Calculated properties

compound; case; method; remark; Mo 3d5/2 XPS peak position on a Fermi-referenced binding-energy scale calibrated with one measured line [eV]; E_B(Mo 3d5/2) − E_B(substrate Mo 3d5/2) [eV]
bare Mo(110); "surface Mo atom (bonded to H and 10 Mo, and to C of the adsorbate; level with the adsorbate-free surface's top heavy atom) beside intact adsorbed butanal, coverage 0.89 per nm²"; RPBE ΔSCF on r2SCAN+rVV10 geometries; its lab check passed, but had no case like this; 227.69; -0.21